Computed values

r2SCAN+rVV10 gives Ti3Co2Si3 (Cmcm) (remark: doubtful: it includes the strain energy of another functional's geometry) a ΔH$_f$ of -0.76 eV per atom. GGA-PBEsol gives $\mathrm{N_{O}}$ (2-fold site) in Cd1 O6 Pt1 Rh2 (Cmmm) (1 in 24) a N(E) within ~0.4 eV of E$_F$ of 0.570 states/eV per atom. GGA-PBEsol predicts that the (101) surface plane of Co1 Cu4 Pt5 (P4/mmm) (10.8 Å film) (remark: doubtful: the cells may differ in a second way, such as a distortion that only some of them made, so their differences needn't come from the stated change) has a net spin moment of 0.26 μB/atom. HSE12s gives the (010) surface of Sc2Te3 (P21/m) (6.1 Å film) an E$_{vac}$ − E$_{VBM}$ of 5.51 eV. rMS-RPBEl predicts that the (001) surface of YAu4 (C2/m) (9.4 Å film) (remark: doubtful: it includes the strain energy of another functional's geometry) has a surface energy of 1.04 J/m². GGA-PBEsol predicts that MgHfO$_3$ (magnesium hafnate) (R-3) has a lowest zone-center optical phonon frequency (negative if imaginary) of 128.0 1/cm. GGA-PBEsol gives In1 N1 Ti2 (R3m) a N(E) within ~0.2 eV of E$_F$ of 0.560 states/eV per atom and a mean carrier speed at the Fermi energy of 2.732 10⁵ m/s. GGA-PBEsol predicts that $\mathrm{Mg_{In}}$ (site 1 of 4) in Ca1 In9 Y2 (P4/mmm) (1 in 18) has a substitution energy E$_{sub}$ of 0.02 eV. r²SCAN predicts that the (100) surface of U2SbN2 (I4/mmm) (5.7 Å film) has a work function φ of 2.98 eV. HSEsol gives Pb8 S5 Se1 Te2 (Fmm2) (remark: doubtful: the cell's symmetry or starting geometry may have kept it from a lower structure) a calculated electronic band gap of 0.88 eV. GGA-PBEsol predicts that a (001) thin film of Bi1 Ir1 O4 (about 7 Å thick (on the ordered crystal's own axes)) has a N(E) within ~0.2 eV of E$_F$ of 0.626 states/eV per atom. r²SCAN gives a neutral Ge vacancy (site 1 of 3) in La2Pt3InGe4 (P-4m2) (30-atom cell) a N(E) within ~0.4 eV of E$_F$ of 0.357 states/eV per atom. GGA-PBEsol gives the (010) surface plane of Ag1 As3 Sn2 (Cc) (6.4 Å film) an average nearest-neighbor distance ⟨d$_{NN}$⟩ of 2.558 angstrom, a film thickness (nucleus to nucleus) of 4.721 angstrom and a closest atom–atom distance of 2.534 angstrom. PET-OMAD-S (machine-learned potential) predicts that Se3 Sr4 Te1 (I4/mmm) has an atomic volume of 31.4 Å3/atom. r²SCAN predicts that Rh8 Sb2 Zr1 (Immm) has a lattice constant a of 4.028 angstrom, a lattice constant b of 7.167 angstrom, a lattice parameter c of 12.23 angstrom, a mass density of 10.89 g cm⁻³, an average nearest-neighbor distance ⟨d$_{NN}$⟩ of 2.668 angstrom and a closest atom–atom distance of 2.647 angstrom. HSE12s gives the (100) surface plane of Cu2 Sc2 Zn3 (C2/m) (8.3 Å film) a N(E) within ~0.2 eV of E$_F$ of 0.541 states/eV per atom. HSE predicts that $\mathrm{Mg_{i}}^{0}$ in Cd1 Mg1 O5 Zn3 (Cm) (30-atom cell, from the pure elements) (remark: doubtful: it includes the strain energy of another functional's geometry) has a defect formation enthalpy ΔH$_f$ of 0.87 eV. DFT-LDA predicts that La substituting for Ca in CaTaAs2 (R-3m) (1 in 7) has a N(E) within ~0.4 eV of E$_F$ of 0.465 states/eV per atom. rSCAN gives $\mathrm{Al_{Sn}}$ in β-WSnO$_4$ (1 in 4) a total spin magnetic moment of the cell of 1 μ_B and a largest local spin magnetic moment μ$_{spin}$ of 0.226 μ_B. HSE predicts that the (100) surface plane of As4 Ga5 P1 (I-4m2) (7.9 Å film) has an electron affinity of 3.79 eV. r2SCAN+SOC predicts that the (100) surface of Au5Zn2 (C2/c) (12.7 Å film) has a calculated electronic band gap of 0.00 eV. HSE gives Be1 Ge1 P2 (Fdd2) an atomic volume of 17.3 Å3/atom. r2SCAN+rVV10 predicts that Ga1 Ge3 Ni4 Y2 (P-4m2) has an atomic volume of 15.6 Å3/atom. HSE predicts that Ba2 Cu1 Li1 P2 (P-6m2) has a lattice constant a of 4.355 angstrom, a lattice parameter c of 8.896 angstrom, a mass density of 4.626 g cm⁻³, an average nearest-neighbor distance ⟨d$_{NN}$⟩ of 2.795 angstrom and a closest atom–atom distance of 2.514 angstrom. HSE gives $\mathrm{In_{i}}^{0}$ in In1 Rh2 Zr2 (P4/mbm) (30-atom cell) a N(E) within ~0.4 eV of E$_F$ of 0.498 states/eV per atom. GGA-PBEsol gives the (110) surface plane of Au1 Ca1 Sn1 Y1 (F-43m) (10.3 Å film) a surface energy of 0.78 J/m². PBEsol+DMFT predicts that Cu1 Sb3 Ti2 (P-4m2) has a largest long-lived d-shell local moment in the paramagnetic state of 0.258 μ_B and a maximum instantaneous local moment of a d shell of 1.667 μ_B. r²SCAN gives Co3 Ta1 Ti4 (P4/mmm) an atomic volume of 14.0 Å3/atom. r²SCAN gives the (001) surface plane of CrSbS$_3$ (chromium antimony trisulfide) (Pnma) (6.3 Å film) an E$_{vac}$ − E$_{VBM}$ of 5.26 eV. GGA-PBEsol predicts that $\mathrm{Mg_{Sb}}$ in Ba1 Cu1 Sb1 Se3 (P-1) (1 in 6) has a substitution energy E$_{sub}$ of -2.13 eV. r²SCAN predicts that a neutral Si vacancy (site 1 of 2) in Mg2Si (P-62m) (54-atom cell) has a N(E) within ~0.4 eV of E$_F$ of 0.196 states/eV per atom. MACE-MPA-0 (machine-learned potential) gives BiTeS2O (P4/nmm) a bulk modulus B$_0$ of 52 GPa.